a-SiO2 surface at a coverage of 4.1 OH/nm², band of the Si-O stretch of OH bonded to Hf and Si (one mode per cell) at the reacting site after the step O-H* + O-Hf(OMe)3* → (O)2Hf(OMe)2* + MeOH (earlier: Hf(OMe)4 monomer binds at O-H and loses OMe as MeOH), cell area 1.5 nm²; rev-vdW-DF2 (remark: such values missed their lab check in r2SCAN+rVV10; one small patch, and a learned potential made the glass; the product may have lower forms); harmonic frequency 796 cm⁻¹